Computed values

Crystal; Case; Functional; Remark; BE(Sn 3d5/2) relative to E_vac of the surface prior to adsorption (single-line experimental calibration) [eV]
Ge(100)-(2×1) with one OH and one H coadsorbed on each dimer in a non-alternating arrangement along the row; "Sn atom (in C6H18N3Sn; bonded to 3 N, and to O of the surface) of the adsorbed product of the step O-H* + Sn(NMe2)4 → O-Sn(NMe2)3* + HNMe2, coverage 0.78 per nm²"; HSE06 ΔSCF on r²SCAN+rVV10 geometries; "its lab check passed, but had no case like this; its calibration, in a metal, may not carry over; the product may have lower forms; less sure, as electrons probably drifted into a level that the hole pulls down"; 491.31
rutile SnO2(110) bearing terminal and bridging OH at 4.7 and 4.7 nm⁻² respectively; "surface Sn atom (bonded to 5 O, and to O of the adsorbate; 1.9 Å below the adsorbate-free surface's top heavy atom) beside the adsorbed product of the step OH* + AcOH → OAc* + H2O, coverage 0.78 per nm²"; PBEsol ΔSCF on r²SCAN+rVV10 geometries; "its lab check passed, but had no case like this; its calibration, in a metal, may not carry over; the product may have lower forms"; 492.00